[RPBE//r2SCAN+rVV10] clean Si(001)-2×1, with its top layer of Sb, reaction Al (adatom) + Sb (top layer) → Al (top layer) + Sb (adatom) (incorporation of an adatom), simulation box cross-sectional area: 2.36 nm2 (remark: not checked against measurements): incorporation energy (negative if favourable) = -0.03 eV
[HSE06-D3(BJ)//r2SCAN+rVV10] clean Ge-terminated Si(001)-(2×1), reaction C (adatom) + Ge (top layer) → C (top layer) + Ge (adatom) (incorporation of an adatom), slab model with a 2.36 nm² lateral cell (remark: not checked against measurements; includes a rearrangement of the surface): incorporation energy (negative if favourable) = -1.60 eV
[RPBE//r2SCAN+rVV10] clean InN(11-20) surface, reaction Ga (adatom) + In (top layer) → Ga (top layer) + In (adatom) (incorporation of an adatom), slab model with a 1.40 nm² lateral cell (remark: not checked against measurements; includes a rearrangement of the surface): incorporation energy (negative if favourable) = -1.17 eV
[HSE06-D3(BJ)//r2SCAN+rVV10] clean Si(001)-2×1, strained by +1.5% in its plane, reaction S (adatom) + Si (top layer) → S (top layer) + Si (adatom) (incorporation of an adatom), 2.44 nm² cell (remark: not checked against measurements): incorporation energy (negative if favourable) = 0.95 eV
[rev-vdW-DF2//r2SCAN+rVV10] clean GaN(11-20) surface, reaction Be (adatom) + Ga (top layer) → Be (top layer) + Ga (adatom) (incorporation of an adatom), slab model with a 1.14 nm² lateral cell (remark: not checked against measurements): incorporation energy (negative if favourable) = -2.02 eV
[rev-vdW-DF2//r2SCAN+rVV10] clean GaN(11-20) surface, reaction Ge (adatom) + Ga (top layer) → Ge (top layer) + Ga (adatom) (incorporation of an adatom), slab model with a 1.14 nm² lateral cell (remark: not checked against measurements): incorporation energy (negative if favourable) = -0.53 eV
[r2SCAN+rVV10] clean Si(001)-2×1, reaction In (adatom) + Si (top layer) → In (top layer) + Si (adatom) (incorporation of an adatom), 2.36 nm² cell (remark: not checked against measurements; includes a change in the dimers' buckling and spins; includes a rearrangement of the surface): incorporation energy (negative if favourable) = 0.50 eV
[rev-vdW-DF2//r2SCAN+rVV10] clean AlN(11-20) surface, reaction Sc (adatom) + Al (top layer) → Sc (top layer) + Al (adatom) (incorporation of an adatom), slab model with a 1.07 nm² lateral cell (remark: not checked against measurements; includes a rearrangement of the surface): incorporation energy (negative if favourable) = -1.44 eV